Simulation summary

Task: estimate the DFT-LDA result for gold copper sulfide (AuCuS) (Cmcm, no. 63) (remark: doubtful: it includes the strain energy of another functional's geometry).
Answer: E_form -0.1 eV/atom

Q: What does rSCAN give for zirconium silver fluoride (ZrAgF₆) (Fm3̄m, no. 225) (remark: doubtful: it includes the strain energy of another functional's geometry)?
A: The E_form is -2.9 eV/atom.

Task: estimate the rev-vdW-DF2 result for GeBi₂Sb₂Se₇ (P3m1, no. 156).
Answer: E_form -0.3 eV/atom

Task: estimate the MACE-MPA-0 (machine-learned potential) result for Al₂In₂PAs₃ (P3m1, no. 156).
Answer: E_form -0.3 eV/atom

Q: What does optPBE-vdW give for lanthanum nickel germanide (La₃Ni₂Ge₂) (Immm, no. 71)?
A: The E_form is -0.7 eV/atom.

Q: What does vdW-DF3-opt2 give for ZrIr intermetallic (Pmma, no. 51) (remark: doubtful: it includes the strain energy of another functional's geometry)?
A: The E_form is -0.8 eV/atom.

Task: estimate the DFT (PBEsol) result for PdWTe₃Se (P3m1, no. 156).
Answer: E_form 0.0 eV/atom

Task: estimate the r2SCAN meta-GGA result for lithium barium bismuth antimonide (Li₈Ba₂Bi₃Sb) (Pm, no. 6) (remark: doubtful: it includes the strain energy of another functional's geometry).
Answer: E_form -0.9 eV/atom

Task: estimate the PET-OMAD-S (machine-learned potential) result for lead zirconium nitride (PbZrN₂) (R3̄m, no. 166).
Answer: E_form -0.7 eV/atom

Q: What does r2SCAN meta-GGA give for magnesium gold phosphide (Mg₂Au₅P₂) (P4/mmm, no. 123)?
A: The E_form is -0.1 eV/atom.

Q: What does DFT-LDA give for barium lutetium oxide (Ba₂Lu₂O₅) (C2/m, no. 12) (remark: doubtful: it includes the strain energy of another functional's geometry)?
A: The E_form is -3.3 eV/atom.

Task: estimate the MS-B86bl result for copper thallium sulfide (Cu₃TlS₆) (Cmmm, no. 65) (remark: doubtful: it relaxed to a cell whose proportions differ from the given one's by over 8%).
Answer: E_form 0.2 eV/atom

Task: estimate the r2SCAN meta-GGA result for Ca3Sc3Si2TaO14 (P321).
Answer: E_form -3.5 eV/atom

Task: estimate the PET-OMat-S (machine-learned potential) result for HfNi₄Zn intermetallic (F4̄3m, no. 216).
Answer: E_form -0.4 eV/atom

Q: What does LAK give for HgPbSeTe (P2/m, no. 10) (remark: doubtful: it includes the strain energy of another functional's geometry)?
A: The E_form is -0.2 eV/atom.

Task: estimate the r2SCAN+D3(BJ) result for Ga2Si4O11 (P-1).
Answer: E_form -2.7 eV/atom